First-principles data

At the RPBE//rev-vdW-DF2 level, CHCHCH/Mo(110) (remark: the same calculation in rev-vdW-DF2 missed its lab check) shows an energy of formation from CH<sub>4</sub>(g) and H<sub>2</sub>(g) of 2.88 eV.

According to HSE06, fluorine interstitial defect in amorphous In-Ga-Zn oxide of metal composition In:Ga:Zn = 1:3:6 (fluoride site at q = -1, F–Zn bond lengths 2.06, 2.10 and 2.23 Å, E<sub>F</sub> at the CBM, referenced to ½F<sub>2</sub>) (remark: a learned potential made the glass; not checked against measurements; one site in one model) has a formation energy in charge state -1 of -3.62 eV.

At the HSE06 (relaxed in HSE06) level, chlorine interstitial defect in amorphous In-Ga-Zn oxide of metal composition In:Ga:Zn = 2:3:1 (at a site where it rests at charge -1 as a chloride ion, with Cl bonded to In at 2.62 Å, Ga at 2.66 Å, In at 2.69 Å, In at 2.72 Å, Fermi level at the conduction band minimum, against ½Cl2) (remark: a learned potential made the glass; not checked against measurements; one site in one model) shows a formation energy in charge state -1 of -0.98 eV.

According to HSE06 (relaxed in HSE06), an interstitial N2 molecule in amorphous InGaZnO4 of low density (5.53 g/cm³) (at a site beside a void where it rests at charge 0 as an N2 molecule, with N bonded to no metal, and N bonded to no metal, Fermi level at the conduction band minimum, against N2 gas) (remark: a learned potential made the glass; not checked against measurements; without dispersion; one site in one model) has a formation energy in charge state 0 of 0.80 eV.

According to rev-vdW-DF2, Sc(Me-amd)2 adsorbed on Sc/Si-terminated ScSi(010) (axes c < a < b) (Me-amd: N,N'-dimethylacetamidinate) (remark: this method missed its lab check; the program warned about an electronic state) has a ΔE<sub>form</sub> (ref. Sc(s), CH<sub>4</sub>(g), NH<sub>3</sub>(g), H<sub>2</sub>(g)) of 3.09 eV.

According to rev-vdW-DF2, the adsorbed Ta(CH<sub>3</sub>)<sub>3</sub>(NH<sub>2</sub>)Cl<sub>2</sub> species on the N-terminated (10-11) facet of ε-phase TaN (remark: this method missed its lab check; a bond is so stretched that an adsorbate may be little more than its pieces; a pose with a barely broken bond is lower; some starts fell apart, so it may be short-lived) has a ΔE<sub>f</sub> (vs. Ta(s), CH<sub>4</sub>(g), HCl(g), NH<sub>3</sub>(g), H<sub>2</sub>(g)) of -2.28 eV.

According to HSE06 (relaxed in HSE06), an interstitially incorporated N<sub>2</sub> molecule in amorphous indium-zinc oxide (In:Zn molar ratio of 5:1) (at a site beside a void where it rests at charge 0 as an N2 molecule, with N bonded to In at 2.63 Å, and N bonded to In at 2.62 Å, Fermi level at the conduction band minimum, against N2 gas) (remark: a learned potential made the glass; not checked against measurements; without dispersion; one site in one model) has a formation energy in charge state 0 of 1.89 eV.

According to r2SCAN+rVV10//rev-vdW-DF2, Al(CH3)3Cl adsorbed on Al/Ni-terminated NiAl(110) (remark: the same calculation in rev-vdW-DF2 missed its lab check) has a ΔE<sub>form</sub> (ref. Al(s), CH<sub>4</sub>(g), HCl(g), H<sub>2</sub>(g)) of 0.31 eV.

At the r2SCAN level, interstitial O in amorphous In-Ga-O with an In/Ga atomic ratio of 3/1 (site geometry at q = 0: peroxide, O(1)–Ga 1.90 Å, O(1)–In 2.24, 2.45 Å, O(2)–In 2.18, 2.28 Å, E<sub>F</sub> = E<sub>C</sub>, ½O<sub>2</sub> reference) (remark: a learned potential made the glass; not checked against measurements, and a related check on crystals missed; one site in one model) shows a formation energy in charge state 0 of 0.79 eV and a formation energy in charge state -2 of -0.17 eV.

At the rev-vdW-DF2 level, Ti(cyclo[CCHCHCHCHCH]) adsorbed on Al-terminated Al3Ti(110) (remark: this method missed its lab check) shows a formation energy referenced to solid Ti and gas-phase CH<sub>4</sub> and H<sub>2</sub> of 5.69 eV.

At the optB88-vdW//rev-vdW-DF2 level, Ti(cyclo[CCHCHCHCH])(N(CH3)2)3 adsorbed on Si-terminated C49-TiSi2(021) (axes a < c < b) (remark: the same calculation in rev-vdW-DF2 missed its lab check) shows a ΔE<sub>form</sub> (ref. Ti(s), CH<sub>4</sub>(g), NH<sub>3</sub>(g), H<sub>2</sub>(g)) of 7.69 eV.

According to optB88-vdW//rev-vdW-DF2, Al(CH<sub>3</sub>)Cl on the Al-terminated (001) surface of θ-phase CuAl<sub>2</sub> (remark: the same calculation in rev-vdW-DF2 missed its lab check) has a ΔE<sub>form</sub> (ref. Al(s), CH<sub>4</sub>(g), HCl(g), H<sub>2</sub>(g)) of -1.72 eV.

According to r2SCAN+rVV10//rev-vdW-DF2, Si<sub>2</sub> adsorbed at the (011) face of IrSi with Si termination (axis convention b < a < c) (remark: the same calculation in rev-vdW-DF2 missed its lab check) has an energy of formation from SiH<sub>4</sub>(g) and H<sub>2</sub>(g) of -1.11 eV.

At the DD-PBE0 level, an O vacancy in amorphous In-Ga oxide (In:Ga = 1:1) (mean over sites, Fermi level at the conduction band minimum, against ½O2) (remark: a learned potential made the glass; not checked against measurements; some of its traps are shallow in r2SCAN, and may ionise in a larger cell) shows a formation energy in charge state 0 of 3.63 eV.

At the DD-PBE0 level, substitutional N at the O site in a-InGaZnO with In:Ga:Zn = 3:1:1 (in place of an O atom that had three In neighbors at 2.03, 2.06 and 2.09 Å, Fermi level at the bottom of the conduction band, with 1/2 N<sub>2</sub> and 1/2 O<sub>2</sub> as references) (remark: a learned potential made the glass; not checked against measurements, and a related check on crystals missed; one site in one model) shows a formation energy in charge state +1 of 5.21 eV and a formation energy in charge state -1 of 4.18 eV.

At the RPBE//rev-vdW-DF2 level, H(ads) on Rh(211) predosed with O to 7.5 atoms per nm² (cell cross-section 1.07 nm^2) (remark: the same calculation in rev-vdW-DF2 missed its lab check on clean surfaces) shows a formation energy E<sub>f</sub> with respect to gaseous H<sub>2</sub> of -0.18 eV and a change in E<sub>ads</sub> with respect to the pristine surface (positive = less strongly bound) of 0.25 eV.

At the DD-PBE0 level, N on O's site in amorphous Ga-Zn oxide (Ga:Zn = 2:1) (at an O site originally bonded to Ga at 1.82 Å, Ga at 1.84 Å, Zn at 1.95 Å, Fermi level at the conduction band minimum, against ½N2 and ½O2) (remark: a learned potential made the glass; not checked against measurements, and a related check on crystals missed; a single hole may be bound too weakly; one site in one model) shows a formation energy in charge state 0 of 4.62 eV.

At the RPBE//rev-vdW-DF2 level, SiClOC(CH<sub>3</sub>)(CHC(CH<sub>3</sub>)(O))/NiSi<sub>2</sub>(111) (Si-terminated) (remark: the same calculation in rev-vdW-DF2 missed its lab check) shows a formation energy, gas references CH<sub>4</sub>, H<sub>2</sub>O, SiH<sub>4</sub>, HCl and H<sub>2</sub> of 5.07 eV.

According to rev-vdW-DF2, Co(Me-amd) adsorbed on Co/Si-terminated CoSi(100) (Me-amd: N,N'-dimethylacetamidinate) (remark: this method missed its lab check) has a ΔE<sub>form</sub> (ref. Co(s), CH<sub>4</sub>(g), NH<sub>3</sub>(g), H<sub>2</sub>(g)) of 3.18 eV.

At the r2SCAN level, V_O defect in the interface region of a-Al<sub>2</sub>O<sub>3</sub> on a-InGaZn<sub>4</sub>O<sub>7</sub> (a-Al<sub>2</sub>O<sub>3</sub> side, 0.7 Å from interface 1, local coordination 2 Al + 1 Zn, Fermi level at the valence band maximum of a-InGaZn<sub>4</sub>O<sub>7</sub>, O<sub>2</sub> molecule reference) (remark: one site in one model; includes a wider rearrangement of the stack; not checked against measurements) shows a defect formation energy in charge state +1 of 4.17 eV and a defect formation energy in charge state 0 of 5.74 eV.

At the optB88-vdW//rev-vdW-DF2 level, CCHCHCCC/Ru(10-11) (remark: the same calculation in rev-vdW-DF2 missed its lab check) shows an energy of formation from CH<sub>4</sub>(g) and H<sub>2</sub>(g) of 5.56 eV.

At the r2SCAN+rVV10//rev-vdW-DF2 level, SiCl2N(CH3)2 adsorbed on Si-terminated ZrSi2(021) (axes c < a < b) (remark: the same calculation in rev-vdW-DF2 missed its lab check) shows a formation energy, gas references CH<sub>4</sub>, NH<sub>3</sub>, SiH<sub>4</sub>, HCl and H<sub>2</sub> of -1.44 eV.

At the r2SCAN level, Si interstitial near the SiO<sub>2</sub>/Si<sub>3</sub>N<sub>4</sub> interface (6.6 Å into the amorphous Si3N4 from interface 2, bonded to 4 N at charge +4, bonded to 1 H + 2 N + 1 Si at charge -2, Fermi level at the VBM of amorphous Si3N4, against Si) (remark: one site in one model; includes a wider rearrangement of the stack; not converged with the cell's size; not checked against measurements) shows a defect formation energy in charge state -1 of 2.86 eV.

At the HSE06 level, oxygen interstitial defect in amorphous In-Ga-Zn oxide of metal composition In:Ga:Zn = 2:1:1 (at a site where it rests at charge 0 as a peroxide ion, with O bonded to In at 2.25 Å, In at 2.38 Å, In at 2.43 Å, and O bonded to In at 2.27 Å, Ga at 2.34 Å, In at 2.47 Å, Fermi level at the conduction band minimum, against ½O2) (remark: a learned potential made the glass; not checked against measurements, and a related check on crystals missed; one site in one model; includes a lasting rearrangement of the glass) shows a formation energy in charge state -2 of -0.77 eV.